First-principles data

According to HSE06, Sr2N2F (C2/c) has a volume per atom of 17.8 Å³/atom.
At the WC level, GaNi2Ti3 (P4/mmm) (remark: doubtful: it includes the strain energy of another functional's geometry) shows a ΔEf of -0.41 eV per atom.
At the PBEsol level, Cu2SrSiS4 (I-42m) shows a ΔEf of -0.93 eV per atom.
According to LDA, ZnTiZrN (P2/m) (remark: doubtful: it includes the strain energy of another functional's geometry) has a Ti2ZnN–Zr2ZnN mixing energy (R-3m endmembers as reference) of 61.35 meV atom⁻¹.
At the PET-OMat-S (machine-learned potential) level, InGa2Al2N5 (I-4m2) shows a bulk modulus B of 164 GPa.
At the PBEsol+DMFT level, Ti2MoS4Se2 (P-6m2) shows a largest persistent d-electron local moment in the paramagnet of 0.039 μ_B, a largest equal-time local magnetic moment of any d shell of 1.454 μ_B and a ratio of the quasiparticle effective mass to the band mass of 1.074.
According to rigid-ion Morse (force field), Sn3CaBaO8 (Cm) has a Hill-averaged shear modulus GH of 38.22 GPa, an aggregate Young's modulus Y (VRH) of 101.1 GPa, a Poisson's ratio (Hill) of 0.323, an aggregate compressional wave velocity VP of 5.117 km/s, a polycrystalline shear wave velocity of 2.617 km/s and a Debye temperature (elastic) of 352.8 K.
At the PET-OMat-S (machine-learned potential) level, VFeF6 (Fm-3m) (constrained to the FeNbF6 lattice) (remark: without LO-TO splitting) shows a maximum zone-center phonon frequency (no LO-TO splitting) of 551 cm⁻¹.
According to MACE-MPA-0 (machine-learned potential), VNbZrN3 (P6322) has a Hill-averaged shear modulus GH of 107.3 GPa, an aggregate Young's modulus Y (VRH) of 284.9 GPa, a c11 of 414.6 GPa, a c12 of 185.2 GPa, a c13 of 200.1 GPa and a c33 of 489.9 GPa.
According to HISS+SOC, PtIr2Ti3 (P4/mmm) (under biaxial strain of -2.4% in the (001) plane) has a volume per atom of 14.4 Å³/atom.
According to rVV10, Mn2TiS6 (P-3m1) has a c13 of 16.82 GPa, a c33 of 37.59 GPa, a c44 of 12.79 GPa, a highest spin moment of any atom of 2.848 μ_B and a Poisson's ratio (Hill) of 0.237.
According to r²SCAN, Tl2BaS2Se2 (Cccm) has a volumetric mass density of 5.862 g/cm³, a mean nearest-neighbor separation of 2.665 Å, an a of 6.882 Å, a b-axis lattice constant of 11.25 Å, a unit-cell edge length c of 11.24 Å and a ⟨dNN⟩ (Tl site, 4-fold coordination) of 2.637 Å.
At the r²SCAN level, ScAlN2 (P3m1) (+1% biaxial strain in the (11-20) plane) shows an a of 3.341 Å, a unit-cell edge length c of 5.235 Å, a volumetric mass density of 3.310 g/cm³, a mean nearest-neighbor separation of 1.944 Å, a d_min(Al–first shell) of 1.882 Å and a distance from aluminum to the furthest atom in its first coordination sphere of 1.998 Å.
At the r2SCAN+SOC level, Si2CGe (P3m1) shows a density of states N(E) averaged over approximately EF ± 0.4 eV of 0.146 states/eV per atom.
According to PBEsol, Lu2CaS3 (P-3m1) has a volume per atom of 19.8 Å³/atom.
At the PET-OMat-S (machine-learned potential) level, Bi7In8P (F-43m) shows a ΔEf of 0.03 eV per atom.